Simulation summary

formula  case  functional  remark  average absolute nuclear quadrupole coupling constant C_Q of ⁶⁷Zn across all sites [MHz]  average absolute ⁶⁷Zn NQCC (C_Q) across the 14 sites bonded to 4 O atoms [MHz]  average absolute ⁶⁷Zn NQCC (C_Q) across the 3 sites bonded to 5 O atoms [MHz]
amorphous In-Ga-Zn oxide (In:Ga:Zn = 2:1:1)  18 Zn atoms, defect-free, quenched sample 8  r²SCAN  such values missed their lab check; a learned potential made the glass  22.1  22.3  26.2